Calculated properties

crystal, space group, system, method, remark, result
tetragonal Ga2AlP3(100) slab, I-4m2, film thickness 5.8 Å, PBEsol, -, electron affinity (EA) 5.16 eV
rhombohedral ordered In0.5Ga0.5Se0.5Te0.5, R3m, "2D sheet, thickness 1 layer", HSE06, doubtful, electron affinity (EA) 4.11 eV
monoclinic Sb3Al3P2As4, Cm, -, PBEsol, -, formation enthalpy -0.12 eV per atom
orthorhombic FeNiB2(010) slab, Pmc21, film thickness 3.9 Å, PBE, doubtful, E_vac − EF 5.25 eV
hexagonal NbWS2Se2, P-6m2, "neutral S_{i}, 24-atom host supercell", PBE+D3(BJ), "doubtful: the cells may differ in a second way, such as a distortion that only some of them made, so their differences needn't come from the stated change", average DOS within approximately ±0.4 eV of the Fermi level 0.165 states/eV per atom
ZrTiSi2, Pmc21, "(010) surface, 10.3 Å film", LDA, -, E_vac − EF 4.00 eV
trigonal ordered Hf0.5Zr0.5N, P-3m1, "neutral V_{Hf} (site 2 of 2), 36-atom host supercell", PBEsol, -, average DOS within approximately ±0.4 eV of the Fermi level 0.276 states/eV per atom
rhombohedral Sn2CGe, R3m, -, LDA, -, C33 180.1 GPa; C44 41.42 GPa
orthorhombic ordered PtGe0.5Si0.5(100) slab, Pmma, film thickness 4.9 Å, PBEsol, -, surface energy γ 0.82 J/m²
tetragonal ordered PbS0.8Te0.2(110) slab, I4/m, film thickness 20.1 Å, PBE, -, VBM depth below vacuum 4.21 eV
orthorhombic ordered W0.5Mo0.5(010) slab, Imma, film thickness 8.9 Å, PBE, -, E_vac − EF 4.86 eV
Ga4AlSb5, Imm2, "(100) surface, 4.3 Å film", revTPSS, -, VBM depth below vacuum 4.91 eV